DFT results

1. SiH2Br2 adsorbed on tetragonal MoSi2(110) with mixed Mo/Si termination: rev-vdW-DF2 (remark: this method missed its lab check; a pose with a barely broken bond is lower; some starts fell apart, so it may be short-lived) adsorption energy ΔE_ads (exothermic negative) -2.05 eV, formation energy w.r.t. HBr(g) + SiH4(g) + H2(g) -3.57 eV
2. α-cristobalite SiO2(101) with 4.9 NH2 per nm², C atom (in C9H24HfN3; bonded to 2 H, N and C; one of 3 alike) of the adsorbed product of the step N-H* + Hf(NEtMe)4 → N-Hf(NEtMe)3* + HNEtMe, coverage 0.61 per nm²: r²SCAN ΔSCF on r²SCAN+rVV10 geometries (remark: not checked against measurements; one of several forms of this termination; the surface is metastable, as it has a lower form; the product may have lower forms) C 1s chemical shift referenced to the carbon atom bonded to 2 H, N and C in the free tetrakis(ethylmethylamido)hafnium molecule -0.99 eV, initial-state part of the C 1s shift (relative to C bonded to 2 H, N and C in gaseous Hf(NEtMe)4) -0.37 eV, final-state (screening) part of the C 1s shift (relative to C bonded to 2 H, N and C in gaseous Hf(NEtMe)4) -0.62 eV